Calculated properties

IrPd3 (#164); PET-OMat-S (machine-learned potential); K0 195 GPa
YAlO3 (#155); DFT-PBE; K0 171 GPa; vs measured: YAlO3 (Pnma): bulk modulus = 192 GPa
Cu2SnBi (#187); DFT-PBEsol; K0 87 GPa
Cd3Hg3S3TeSe2 (#157); Stillinger-Weber (force field); K0 56 GPa
ordered BeZn2TeS0.5Se1.5 (#8); PET-OMat-S (machine-learned potential); K0 55 GPa
Ga5AlN3As3 (Pm); DFT-PBEsol; K0 106 GPa
ordered Cd0.25Mg0.25Zn0.5S0.75Se0.25 (#8); PET-OMAD-S (machine-learned potential); K0 63 GPa
ordered BaSe1.5S0.5 (#7); MACE-MPA-0+D3(BJ) (machine-learned potential); K0 36 GPa
K2BiPb3 (#166); PET-OMat-S (machine-learned potential); K0 26 GPa
rock-salt GaAs; DFT-PBEsol; K0 83 GPa; vs measured: GaAs (cubic, F-43m): bulk modulus = 75 GPa
YGaO3 (#161); DFT-PBE; K0 129 GPa
Y3ScGaInN6 (#8); PET-MAD-S 1.6 (machine-learned potential); K0 163 GPa
Hf2AsO2Cl (P21); MACE-MPA-0+D3(BJ) (machine-learned potential); K0 124 GPa
Al4Co3Ru (#229); DFT-PBE; K0 186 GPa
ScAlO3 (#161); rigid-ion Morse (force field); K0 211 GPa; vs measured: ScAlO3 (orthorhombic perovskite, Pnma): bulk modulus = 232 GPa (298 K)
ordered ZrSn0.5Ge0.5O4 (#10); rigid-ion Morse (force field); K0 254 GPa
Cd3ZnS2Te2 (Cmm2); DFT-PBEsol; K0 52 GPa
TiMoN (#109); DFT-PBEsol; K0 196 GPa
Bi2SeSI2 (#26); DFT (LDA); K0 26 GPa
Ni3FePd5Co3 (P31m); PET-OMat-S (machine-learned potential); K0 151 GPa
In2GaAs2Sb (#8); PET-OMat-S+D3(BJ) (machine-learned potential); K0 52 GPa
Ta2Nb2V2C5N (#6); PET-OMat-S (machine-learned potential); K0 250 GPa
Fe3CoPtNi (#38); EAM (force field); K0 159 GPa
WRe2O9 (#123); PET-OMat-S (machine-learned potential); K0 231 GPa